Computed values

When Ge3Si3N8 (R3) is calculated with HSE06@PBE, the computed bandgap energy is 4.6 eV.